DFT results

| Crystal | Case | Method | Remark | Bonded W–H distance [Å] | Shortest W-W bond distance [Å] | Upper end of the W–W bond-length range [Å] | r(W_surf–C_ads) [Å] |
|---|---|---|---|---|---|---|---|
| clean (110) surface of tungsten | surface W atom (bonded to H and 10 W, and to C of the adsorbate; 0.1 Å above the adsorbate-free surface's top heavy atom) beside intact adsorbed SiMe3(NHSiMe3), θ = 0.88 nm⁻² | r²SCAN+rVV10 | at best metastable, as a reacted form is lower | 2.19 | 2.72 | 3.17 | 2.65 |